First-principles data

CaY2ZrP4 [P2/m], neutral Y vacancy (site 1 of 2), 32-atom cell, from the pure elements / PET-OMAD-S (machine-learned potential) / defect formation energy: 6.42 eV
Ca1 La2 Ru1 [C2/m, No. 12], Hᵢ× center, relative to the pure elements, supercell of 24 atoms / r2SCAN meta-GGA / defect formation energy: -0.80 eV
Al2AsBi [I-42d], neutral Al vacancy, 32-atom cell, from the pure elements / mBEEF (remark: doubtful: it includes the strain energy of another functional's geometry) / defect formation energy: 2.92 eV
Ba3Ti2PbO9 [Amm2], neutral Ba vacancy (site 2 of 2), 30-atom cell, from the pure elements / WC (remark: doubtful: it includes the strain energy of another functional's geometry) / defect formation energy: 9.82 eV
Ta4 V3 [P6/mmm, No. 191], Va(Ta)× center (15-fold site), V-rich case, periodic cell with 28 atoms / DFT (PBEsol) / defect formation energy: 4.61 eV
As5 Sc4 Ti1 [I4/m, No. 87], V(As)× center (next to 4 Sc and 2 Ti), relative to the pure elements, supercell of 40 atoms / r2SCAN+rVV10 / defect formation energy: 3.34 eV
As1 Au3 Ba2 Sn4 [P4̄m2, No. 115], Auᵢ× center, relative to the pure elements, supercell of 30 atoms / PET-OMAD-S (machine-learned potential) / defect formation energy: 0.56 eV
Ca1 Pt2 Y1 [P4/mmm, No. 123], V(Ca)× center, relative to the pure elements, supercell of 32 atoms / DFT (PBEsol) / defect formation energy: 2.82 eV